Simulation summary

amorphous In-Zn oxide (In:Zn = 1:2), In atom (bonded to 5 O at 2.10 to 2.26 Å), defect-free, quenched sample 6 | r2SCAN with semicore states (remark: such values missed their lab check, which had only other elements; a learned potential made the glass) | quadrupole coupling constant C_Q of ¹¹⁵In: -201 MHz
bixbyite In₂O₃ (space group No. 206), Pd substitutional on In (Pd_In), charge 0, spin 1/2, on the In site with 6 O at a mean 2.18 Å, about Ci symmetry, nucleus: In with 6 O at 2.14 to 2.24 Å, 3.35 Å from the atom with the most spin, mean of 2 alike, the lower in axial coupling's size of 2 such | PBEsol on HSE06 geometries (remark: rough, as it's sensitive to the k-mesh; the isotropic part lacks core polarization) | isotropic part of the ¹¹⁵In hyperfine interaction: -37.8 MHz | anisotropic ¹¹⁵In hyperfine interaction constant b (A∥ = a + 2b): 1.17 MHz
low-cristobalite SiO₂(101) (single-silanol coverage: 4.9 nm⁻²), band of the Mo-S stretch of SH bonded to Mo (mixed with the Mo-Cl stretch of Cl bonded to Mo; one mode per cell) at the reacting site after the step O-MoCl4* + H2S → O-MoCl3(SH)* + HCl (earlier: MoCl5 binds at O-H and loses Cl as HCl), cell covering 1.6 square nanometres | rev-vdW-DF2 (remark: such values missed their lab check in r2SCAN+rVV10; the product may have lower forms) | harmonic frequency: 416 cm⁻¹
cubic Ge (space group No. 227), Mn_Ge at the 30° Shockley partial, Burgers vector 1/6⟨112⟩, line along ⟨110⟩, glide plane (111), core structure: glide set, with its core atoms paired along the line, one defect per 16.1 Å of line | r2SCAN meta-GGA | distance between Mn and its closest neighboring atom at the core, charge -1: 2.47 Å | Löwdin atomic charge of Mn at the dislocation core (defect charge state -1): 0.98 e | Hirshfeld moment on the Mn atom at the dislocation core (q = -1): 3.98 Bohr magnetons | separation between the most favourable binding site and the centre of the dislocation core in charge state -1: 2.1 Å | percentage excess in Voronoi volume, in the pristine core, at its preferred site in charge state -1: 8.5 %
gas-phase oxidative addition Rh(C2H4)Cp + GeH4 → RhH(C2H4)(GeH3)Cp | ωB97X-D3(BJ) | Hirshfeld charge of Rh in the first reactant: 0.31 e | Ge–H bond length (reacting bond, second reactant): 1.53 Å | Ge–H Mayer bond order in the second reactant (reacting bond): 0.96 | Hirshfeld (stockholder) charge of germanium in the second reactant: 0.24 e
Si0.5Ge0.5(100)-(2×1), with one Cl on each dimer atom, N atom (in FN; bonded to F, and to Si and Ge of the surface) of reacted NF3 (split into FN (on Ge and Si), F (on Si) and F (on Ge)), coverage 0.82 per nm² | r2SCAN ΔSCF on r2SCAN+rVV10 geometries (remark: one random arrangement of the alloy; other products may be lower; less sure, as electrons probably drifted into a level that the hole pulls down) | N 1s binding energy (referenced to the vacuum level of the adsorbate-free surface, calibrated to one measured line): 404.75 eV
amorphous indium gallium oxide with an atomic In:Ga ratio of 2:1, metal with the most spin at an O vacancy holding one H (charge 0; with one electron trapped on metals) | r2SCAN meta-GGA (remark: not checked against measurements; a learned potential made the glass; this method's Ga and In couplings were 30 to 70% too small in two measured radicals; the isotropic part lacks core polarization; such forms are almost never the stable ones; most sites may ionize in a larger cell; some sites aren't minima in HSE06; some sites have a separate and much higher structure than the next lower charge's) | mean ¹¹⁵In Fermi-contact coupling over 5 sites that are In: 4141 MHz | isotropic hyperfine coupling constant (hfcc) of indium-115, minimum for the 5 sites in which that atom is indium: 3063 MHz | isotropic part of the ¹¹⁵In hyperfine tensor (highest across 5 sites where the atom concerned is In): 5378 MHz | scatter (1σ) of the isotropic ¹¹⁵In hyperfine coupling over 5 sites where that is In: 997 MHz
perovskite BaZrO3 with 1 Bi for Ba and 1 K for Ba in 8 formula units, lowest arrangement found, stress-free, space group Pm, pseudocubic axes a ≤ b ≤ c | r2SCAN+rVV10 (remark: not checked against measurements; the cell is polar, so this may be a frozen ferroelectric's response; includes local shifts around the defects) | ionic polarisation using formal charges: 15.6 μC/cm²
monolayer ZrS₂ supported by a polar CuInP₂Se₆ monolayer, √3×√3-on-1×1 heterostructure, rotation angle θ = 30°, misfit strain in the polar layer, which is polarized away from the ZrS₂ on its Cu-free side | optB86b-vdW (remark: not checked against measurements; sensitive to the choice of valence shells) | binding energy between the layers: 22.23 meV Å⁻² | vertical separation between the closest atomic planes of neighboring layers: 3.040 Å
substitutional As on the Ta site 0.6 Å below the N-terminated ε-TaN(101̄1) surface, As moves off-site on relaxation | r2SCAN+rVV10 on rescaled rev-vdW-DF2 geometries (remark: the same calculation in rev-vdW-DF2 missed its lab check on pure metals; metastable, as the impurity lies lower away from the site; reference state: metastable, as a structure with a displaced host atom lies lower) | segregation energy E_seg with respect to the same type of site at a depth of 3.7 Å (negative if this site is favoured): -4.62 eV
diamond cubic Si (space group Fd-3m), Ge on Si's site next to interstitial Cu, charge 0, spin 1/2, about C2v symmetry, nucleus: Ge with 4 Si at 2.39 to 2.44 Å and 1 Cu at 2.79 Å, part of the defect, 2.79 Å from the atom with the most spin | DD-PBE0 on HSE06 geometries (remark: probably depends on the cell's size) | net unpaired spin inside the atomic Voronoi polyhedron: 0.009 electrons
transition state for the gas-phase protolysis reaction RhCl₃ + CH₃SH → Rh(CH₃S)Cl₂ + HCl, S = 1 pathway | ωB97X-D3(BJ) | breaking Rh–Cl bond length: 2.54 Å | Rh-Cl Mayer bond order (breaking bond): 0.52 | breaking H–S bond length: 1.85 Å | H-S Mayer bond order (breaking bond): 0.29 | d(Rh–S) of the forming bond: 2.24 Å | Rh–S Mayer bond order (forming bond): 1.00